Calculated properties

Calculations on matlockite-type BaFI in #129 with DFT-LDA yield a calculated E_gap of 3.7 eV.

With DFT (PBEsol), we obtain for MgZnSe₂ in #156 (+0.8% biaxial strain in the (0001) plane) an a-axis length of 4.118 angstrom, a length of lattice vector c of 6.671 angstrom, a density ρ of 4.196 g cm⁻³, a mean nearest-neighbour distance of 2.481 angstrom, a shortest bond length from Mg to its first coordination sphere of 2.536 angstrom and a longest Mg–X distance (X = first-shell neighbor) of 2.585 angstrom.

With PET-OMat-S (machine-learned potential), we obtain for Mn3Zn2In in P4/mmm a lowest zone-center optical phonon frequency (negative if imaginary) of 84.85 cm⁻¹.

Calculations on CdZn₆Se₂Te₅ in #160 with Stillinger-Weber (force field) yield a bulk elastic modulus of 60 GPa.